First-principles data

Task: estimate the PBEsol on HSE06 geometries result for a pair made of an interstitial Cu atom and substitutional Al on the Hf site in monoclinic HfO<sub>2</sub> (charge -1, spin 1/2, about C1 symmetry, nucleus: Hf with 7 O at 2.08 to 2.28 Å and 1 Cu at 2.60 Å, 2.6 Å from the atom with the most spin) (remark: hardly checked against measurements for such a metal; this charge is never the stable one; the orbital term is left out, and may be large; the isotropic part lacks core polarization).
Answer: ¹⁷⁷Hf isotropic hyperfine parameter a<sub>iso</sub> 23.6 MHz and ¹⁷⁷Hf anisotropic hyperfine parameter b (A∥ = a + 2b) 7.62 MHz

Task: estimate the r2SCAN on HSE06 geometries result for a pair made of an interstitial H atom and substitutional Hf on the Ge site in α-quartz GeO<sub>2</sub> (P3<sub>1</sub>21) (charge 0, spin 1/2, about C1 symmetry, nucleus: Hf with 4 O at 1.91 to 2.02 Å, part of the defect, 3.07 Å from the atom with the most spin) (remark: this charge is never the stable one; the isotropic part lacks core polarization).
Answer: ¹⁷⁷Hf isotropic hyperfine parameter a<sub>iso</sub> 53.1 MHz and ¹⁷⁷Hf anisotropic hyperfine parameter b (A∥ = a + 2b) 5.46 MHz

Q: What does PBEsol on HSE06 geometries give for Mn on Hf's site in HfSiO4 (I41/amd) (charge +2, spin 5/2, about Cs symmetry, nucleus: Hf with 8 O at 2.07 to 2.34 Å, 3.37 Å from the atom with the most spin) (remark: hardly checked against measurements for such a metal; the isotropic part lacks core polarization)?
A: The ¹⁷⁷Hf isotropic hyperfine parameter a<sub>iso</sub> is 2.06 MHz and the ¹⁷⁷Hf anisotropic hyperfine parameter b (A∥ = a + 2b) is 0.27 MHz.

Task: estimate the PBEsol on HSE06 geometries result for a pair made of an Al monovacancy and substitutional Hf on the Al site in alpha-Al<sub>2</sub>O<sub>3</sub> (R-3c) (charge +1, spin 3/2, about C1 symmetry, nucleus: Hf with 6 O at 1.92 to 2.25 Å, part of the defect, 4.34 Å from the atom with the most spin) (remark: the ground state is unsure; the isotropic part lacks core polarization).
Answer: ¹⁷⁷Hf isotropic hyperfine parameter a<sub>iso</sub> -0.68 MHz and ¹⁷⁷Hf anisotropic hyperfine parameter b (A∥ = a + 2b) 0.33 MHz

Task: estimate the PBEsol on HSE06 geometries result for Au on Hf's site in HfZrO4 (Pc) (polar orthorhombic phase, Hf and Zr in alternate (001) planes, charge 0, spin 1/2, about C1 symmetry, nucleus: Hf with 7 O at 2.05 to 2.25 Å, 4.56 Å from the atom with the most spin) (remark: hardly checked against measurements for such a metal; the isotropic part lacks core polarization).
Answer: ¹⁷⁷Hf isotropic hyperfine parameter a<sub>iso</sub> -2.18 MHz and ¹⁷⁷Hf anisotropic hyperfine parameter b (A∥ = a + 2b) 0.44 MHz

Q: What does DFT-HSE06 give for a pair made of substitutional Li on the Ga site and substitutional Hf on the Ga site in monoclinic Ga<sub>2</sub>O<sub>3</sub> (charge +1, spin 1, on the Ga site with 4 O at a mean 1.84 Å and the Ga site with 6 O at a mean 2.00 Å, about C1 symmetry, nucleus: Hf with 6 O at 2.02 to 2.15 Å, part of the defect, 4.85 Å from the atom with the most spin) (remark: the isotropic part lacks core polarization)?
A: The ¹⁷⁷Hf isotropic hyperfine parameter a<sub>iso</sub> is -0.04 MHz and the ¹⁷⁷Hf anisotropic hyperfine parameter b (A∥ = a + 2b) is 0.02 MHz.

Task: estimate the r2SCAN on HSE06 geometries result for a pair made of substitutional Sc on the Al site and substitutional Hf on the Al site in wurtzite AlN (charge 0, spin 1/2, about C1 symmetry, nucleus: Hf with 4 N at 2.02 to 2.09 Å, part of the defect, 3.02 Å from the atom with the most spin) (remark: hardly checked against measurements for such a metal; the isotropic part lacks core polarization).
Answer: ¹⁷⁷Hf isotropic hyperfine parameter a<sub>iso</sub> 81.4 MHz and ¹⁷⁷Hf anisotropic hyperfine parameter b (A∥ = a + 2b) 24.0 MHz